Calculated properties

Task: estimate the optB88-vdW//r2SCAN+rVV10 result for the reaction O-H* + AlEt3 → O-AlEt2* + C2H6 (AlEt3 = triethylaluminium) at a full inhibitor layer of (dimethylamino)trimethylsilane (bound by SiMe3(NMe2) + H* → SiC3H9* + C2H7N; 2.8 per nm²), less one molecule per cell, on amorphous SiO₂ with 4.1 OH/nm² (1.45 nm² supercell) (remark: not checked against measurements; one patch of a glass that a learned potential made; the slab has a lower form).
Answer: ΔETS (vs. separated reactants) -0.53 eV, ETS − EIS, with the adsorbed state as initial state (IS) 0.67 eV, ETS(inhibited) − ETS(uninhibited), each at its best site 0.58 eV, reaction energy from the separated reactants to the adsorbed products -3.02 eV and ΔE, separated reactants → separated products -2.59 eV